DFT results

MnTi(PO4)2 [R3] by r2SCAN+U -> C11 205 GPa, C12 85.2 GPa, C13 80.5 GPa, C33 185 GPa, C44 49.2 GPa, C14 -2.4 GPa
SnIrZrLi [#216] by r²SCAN -> C11 220 GPa, C12 115 GPa, C44 103 GPa
Sn6NiBa [#166] by r²SCAN -> C11 101 GPa, C12 32.6 GPa, C13 34.9 GPa, C33 82.9 GPa, C44 21.9 GPa, C14 18.0 GPa
GaAu3Ca [#205] by r²SCAN -> C11 97.7 GPa, C12 54.9 GPa, C44 37.8 GPa
Fe2Bi5O12 [#12] by r2SCAN+U -> C11 207 GPa, C12 92.9 GPa, C13 104 GPa, C22 200 GPa, C23 98.3 GPa, C33 195 GPa
C3H7ClFN [#14] by r2SCAN+rVV10 -> C44 12.8 GPa, C55 10.0 GPa, C66 10.3 GPa, C15 -0.6 GPa, C25 1.1 GPa, C35 -2.8 GPa
Zn2Sr2P3 [#12] by r²SCAN -> C46 -3.5 GPa
SnFeAg2Se4 [#31] by r2SCAN+rVV10 -> C11 74.7 GPa, C12 40.8 GPa, C13 37.0 GPa, C22 70.3 GPa, C23 45.0 GPa, C33 91.1 GPa